Simulation summary

formula	system	theory	remark	initial-state Zn 1s core-level binding energy shift relative to the Zn average in the defect-free film [eV]	initial-state zinc 1s core-electron binding energy minus that of the same atom without the defect [eV]
low-density amorphous InGaZnO₄ (5.53 g/cm³)	Zn atom (bonded to 4 O; 3.42 Å from the defect) at an O vacancy holding one H (charge -1; as H on metal; the missing O was bonded to 1 In and 2 Ga; nearest metals Ga at 1.6 Å, In at 2.1 Å, Ga at 2.5 Å, Zn at 3.4 Å and In at 3.5 Å)	DFT (r2SCAN)	not checked against measurements; a learned potential made the glass; metals trap two of the electrons, and in HSE06 such forms are almost never as stable as charge +1; includes a lasting rearrangement of the glass; without the cell's charged background, about 0.2 eV higher per unit of positive charge; with the core hole its sign may differ	-0.07	-0.03